When triclinic Nb2Hf2C3 (P-1, triclinic) is calculated with r2SCAN, the near-Fermi-level density of states (DOS, window half-width ≈ 0.4 eV) is 0.305 states/eV per atom.

When the (100) surface of NpCuPO (P4/nmm) (7.4 Å film) is calculated with PBEsol, the near-Fermi-level density of states (DOS, window half-width ≈ 0.2 eV) is 1.632 states/eV per atom, the spin polarization ratio near the Fermi energy is 91.68 % and the largest atomic spin magnetic moment is 2.736 μ_B.

We ran HSE06 on a (110) slab of CuPd8 (approximately 12 Å thick, {100} in cubic notation, with nickel replacing the outermost palladium) and found that its calculated Eg is 0.0 eV.

We ran PBEsol on a neutral aluminum vacancy defect (next to 8 Al and 2 Fe) in triclinic Al11FeLa (P-1, triclinic) (26-atom simulation cell) and found that its near-Fermi-level density of states (DOS, window half-width ≈ 0.4 eV) is 0.470 states/eV per atom.